HSE06 predicts that a Zr–Cu defect pair (Zr_Hf–Cu_i) in monoclinic hafnium(IV) oxide (charge 0, spin 1/2, about C1 symmetry, nucleus: Hf with 7 O at 2.04 to 2.28 Å, 3.45 Å from the atom with the most spin) (remark: hardly checked against measurements for such a metal; this charge is never the stable one; the isotropic part lacks core polarization) has a ¹⁷⁷Hf principal hyperfine coupling constant (smallest in magnitude) of 36.9 MHz, an intermediate-magnitude principal value of the ¹⁷⁷Hf hyperfine tensor of 37.7 MHz and a ¹⁷⁷Hf A-tensor eigenvalue of largest magnitude of 40.6 MHz.
HSE06 gives a Ga–Si defect pair (Ga_Hf–Si_Hf) in ordered Hf0.5Zr0.5O2 in Pc (polar orthorhombic phase, Hf and Zr in alternate (001) planes, charge 0, spin 1/2, about C1 symmetry, nucleus: Hf with 7 O at 2.10 to 2.27 Å, 3.61 Å from the atom with the most spin) (remark: a lower, rearranged state exists; the isotropic part lacks core polarization) a ¹⁷⁷Hf principal hyperfine coupling constant (smallest in magnitude) of -7.19 MHz, an intermediate-magnitude principal value of the ¹⁷⁷Hf hyperfine tensor of -8.11 MHz and a ¹⁷⁷Hf A-tensor eigenvalue of largest magnitude of -8.37 MHz.
HSE06 predicts that Cu on the Hf site in hafnon (hafnium(IV) silicate) (charge +1, spin 2, about C1 symmetry, nucleus: Hf with 8 O at 2.07 to 2.28 Å, 3.88 Å from the atom with the most spin) (remark: hardly checked against measurements for such a metal; a lower, rearranged state exists; the isotropic part lacks core polarization) has a ¹⁷⁷Hf principal hyperfine coupling constant (smallest in magnitude) of -4.31 MHz, an intermediate-magnitude principal value of the ¹⁷⁷Hf hyperfine tensor of -4.59 MHz and a ¹⁷⁷Hf A-tensor eigenvalue of largest magnitude of -4.98 MHz.